Simulation summary

At the binary-encounter-Bethe (BEB) theory on Hartree-Fock orbitals with an ωB97M-V threshold level, gaseous Cu(acac) (name: (acetylacetonato)copper) (remark: not checked against measurements; its ionization threshold is unsure; Hartree-Fock's electronic state may differ from DFT's) shows a Maxwell-averaged electron ionisation rate coefficient ⟨σv⟩ at Te = 2 eV of 4.7e-16 m³/s, a Maxwell-averaged electron ionisation rate coefficient ⟨σv⟩ at Te = 3 eV of 3.1e-15 m³/s, a Maxwell-averaged electron ionisation rate coefficient ⟨σv⟩ at Te = 5 eV of 1.8e-14 m³/s and a Maxwell-averaged electron ionisation rate coefficient ⟨σv⟩ at Te = 10 eV of 9.7e-14 m³/s.